Computed values

Crystal  Symmetry  System  Method  Remark  Result
a-InGaZnO (In:Ga:Zn = 4:2:3)  -  O atom (bonded to 2 In, 1 Ga and 1 Zn; 3.32 Å from the defect) at interstitial H (charge -1; as a hydroxyl; nearest metals In at 2.3 Å, Zn at 2.5 Å, In at 2.6 Å, Zn at 2.8 Å and In at 2.9 Å)  r2SCAN meta-GGA  not checked against measurements; a learned potential made the glass; metals trap two of the electrons, and in HSE06 such forms are almost never as stable as charge +1; includes a lasting rearrangement of the glass; without the cell's charged background, about 0.2 eV higher per unit of positive charge; with the core hole its sign may differ  initial-state ΔBE(O 1s) vs. the O mean in the defect-free film -0.09 eV; change in the atom's initial-state O 1s binding energy on introducing the defect -0.01 eV
AlNi$_4$Zr$_5$  P4/m  r2SCAN structure  LAK + Boltzmann transport with a constant mean free path  the same calculation in r2SCAN missed its lab check  apparent carrier concentration from the magnitude of the mean Hall coefficient at 295 K 1.44 ×10²² cm⁻³; 295 K Hall mobility per nm of MFP 2.08 cm²/(V s)